Bi₅SbWO₁₂ in P1 | DSH | calculated band gap 3.72 eV